Calculated properties

r2SCAN+rVV10 run on NaCa2LaSe4 (P2/m) finished: nearest-neighbour bond length d(Ca–Se) = 2.95 angstrom, nearest-neighbour bond length d(La–Se) = 2.97 angstrom, nearest-neighbour bond length d(Na–Se) = 2.97 angstrom
r2SCAN+rVV10 run on Mn₂Cs₅S₆ (C2/c, No. 15) finished: net spin moment = 0.00 μB per atom
r2SCAN+rVV10 run on Pr(NO3)3·6H2O (P-1) finished: ⟨V_Bader⟩(N) = 5.7 Å³, ⟨V_Bader⟩(H) = 1.8 Å³, ⟨V_Bader⟩(Pr) = 16.1 Å³, ⟨V_Bader⟩(O) = 16.1 Å³
DFT (r2SCAN) run on Al₃Co₄Ge (Pmmm, No. 47) finished: number of 3d electrons per cobalt atom in filled states = 8.1, normalized first moment of the occupied Co 3d projected density of states about EF = -2.17 eV, number of 3p electrons per aluminum atom in filled states = 2.3, normalized first moment of the occupied Al 3p projected density of states about EF = -4.63 eV, number of 4s electrons per germanium atom in filled states = 1.3, normalized first moment of the occupied Ge 4s projected density of states about EF = -10.34 eV
DFT (r2SCAN) run on CoVB (Pmma, No. 51) finished: number of 3d electrons per vanadium atom in filled states = 3.9, normalized first moment of the occupied V 3d projected density of states about EF = -2.63 eV, number of 3d electrons per cobalt atom in filled states = 7.7, normalized first moment of the occupied Co 3d projected density of states about EF = -2.83 eV, number of 2p electrons per boron atom in filled states = 2.8, normalized first moment of the occupied B 2p projected density of states about EF = -4.40 eV
DFT (r2SCAN) run on Pd₂ThGe₂ (I4/mmm, No. 139) finished: number of 6d electrons per thorium atom in filled states = 2.7, normalized first moment of the occupied Th 6d projected density of states about EF = -2.65 eV, number of 5f electrons per thorium atom in filled states = 0.5, normalized first moment of the occupied Th 5f projected density of states about EF = -2.02 eV, number of 4d electrons per palladium atom in filled states = 9.2, normalized first moment of the occupied Pd 4d projected density of states about EF = -3.55 eV
DFT (r2SCAN) run on Sn₄CuPd₃Y₂ (P4̄m2, No. 115) finished: N(EF) = 0.42 per eV per atom
r2SCAN+rVV10 run on C₆H₈Cl₂CuN₄ (P1̄, No. 2) finished: B/G ratio = 2.32, longitudinal sound velocity = 3.71 km/s, shear wave velocity = 1.94 km/s, mean sound velocity vm = 2.17 km/s, θD = 297 K, glass limit of κ_lat = 0.89 W/(m K)
DFT (r2SCAN) run on Ga₄Ru₅Mn (P4/mmm, No. 123) finished: bulk modulus B0 = 222 GPa
DFT (r2SCAN) run on AlGaNiFe (Pmmm, No. 47) finished: Fe 3d contribution to N(EF) in states per eV per Fe atom = 0.49, Ni 3d contribution to N(EF) in states per eV per Ni atom = 0.44, Ga 4s contribution to N(EF) in states per eV per Ga atom = 0.027, Ga 4p contribution to N(EF) in states per eV per Ga atom = 0.084, Al 3p contribution to N(EF) in states per eV per Al atom = 0.098
DFT (r2SCAN) run on Pt₇Rh₄W (P1̄, No. 2) finished: nearest-neighbour Pt–Pt distance = 2.71 angstrom, nearest-neighbour bond length d(Rh–Pt) = 2.71 angstrom, nearest-neighbour bond length d(W–Pt) = 2.71 angstrom
DFT (r2SCAN) run on Fe₅Ca₂B₄ (Fmmm, No. 69) finished: volume-normalized absorption cross section of a small nanosphere in water (400–700 nm) = 15 μm²/μm³, volume-normalized absorption cross section of a small nanosphere in water (700–1350 nm) = 5.4 μm²/μm³
hybrid DFT (HSE06) run on UDySe₄ (C2/m, No. 12) (remark: 4f levels left out) finished: computed electronic band gap = 1.69 eV
r2SCAN+U run on UNaBrCl₄ (C2/m, No. 12) finished: number of 6d electrons per uranium atom in filled states = 2.1, number of 5f electrons per uranium atom in filled states = 2.7, normalized first moment of the occupied U 5f projected density of states about the VBM = -0.78 eV, number of 4p electrons per bromine atom in filled states = 5.2, normalized first moment of the occupied Br 4p projected density of states about the VBM = -2.05 eV, number of 3p electrons per chlorine atom in filled states = 5.4
DFT (r2SCAN) run on Cu₅Mg₇Ca (Imm2, No. 44) finished: ⟨V_Bader⟩(Ca) = 15.0 Å³, ⟨V_Bader⟩(Mg) = 8.9 Å³, ⟨V_Bader⟩(Cu) = 30.7 Å³
DFT (r2SCAN) run on Al₃V₂ (P4/m, No. 83) finished: resistivity–mean free path product along the worst axis = 16.4 ×10⁻¹⁶ Ω m²